InPS2Se2 in P1 by PBEsol+D3 => electron effective mass 0.31 m_e
Ge2Sb2Se5 in #160 by rev-vdW-DF2 => bulk elastic modulus 35 GPa